Computed values

PET-OMat-S (machine-learned potential) predicts that Co2ZnSn (space group Fm-3m, cubic) (+2.4% biaxial strain in the (110) plane) has a total energy per atom referenced to zero strain of 11.00 meV atom⁻¹ and a mean in-plane stress (negative in compression) of 5.109 GPa.
DFT (r2SCAN) predicts that Cs2K2Mg4SbAs3 (space group I4mm, tetragonal) (+1.5% biaxial strain in the (001) plane, other dimensions held) has a total energy per atom referenced to zero strain of 2.786 meV atom⁻¹ and a mean in-plane stress (negative in compression) of 0.931 GPa.
DFT (PBEsol) gives CuGaC4N4 (space group P-43m, cubic) (+1.5% uniaxial strain along [111]) a total energy per atom referenced to zero strain of 0.273 meV atom⁻¹ and an applied uniaxial stress (σ > 0 for tension) of 0.301 GPa.
rigid-ion Morse (force field) gives ZnAl2O4 spinel (space group Fd-3m, cubic) (-1% biaxial strain in the (110) plane) a total energy per atom referenced to zero strain of 2.309 meV atom⁻¹ and a mean in-plane stress (negative in compression) of -3.967 GPa.
rev-vdW-DF2 predicts that In2Ga2As3Sb (space group P3m1, trigonal) (+1% biaxial strain in the (0001) plane, other dimensions held) has a total energy per atom referenced to zero strain of 1.951 meV atom⁻¹ and a mean in-plane stress (negative in compression) of 1.141 GPa.
PET-OMat-S (machine-learned potential) gives wolframite-type ScTaO4 (space group P2/c, monoclinic) (-1% uniaxial strain along [010]) a total energy per atom referenced to zero strain of 0.635 meV atom⁻¹ and an applied uniaxial stress (σ > 0 for tension) of -1.713 GPa.
GFN1-xTB (tight binding) gives zinc blende InP (+2.4% shear strain between [110] and [001]) a total energy per atom referenced to zero strain of 1.566 meV atom⁻¹ and a tangential stress of 0.800 GPa.
r²SCAN+rVV10 gives V2S5 (space group P2_1/m, monoclinic) (+1% biaxial strain in the (001) plane, other dimensions held) a total energy per atom referenced to zero strain of 1.582 meV atom⁻¹ and a mean in-plane stress (negative in compression) of 1.242 GPa.